DFT results

## InGaAl2O6 (space group R3), at 7.5 GPa
WC results
electron effective mass: 0.31 m_e

## ZnHgBr$_4$ (zinc mercury bromide), sheet, strained +3.6% along both in-plane axes
SCAN results
remark: doubtful
electron effective mass: 0.49 m_e

## Zr2GeSiO8 (space group I-4), -2% uniaxial strain along [100]
LDA results
remark: doubtful
electron effective mass: 1.60 m_e

## cubic SrF2 (space group Fm-3m), +1% biaxial strain in the (001) plane
PBE+D3(BJ) results
electron effective mass: 0.52 m_e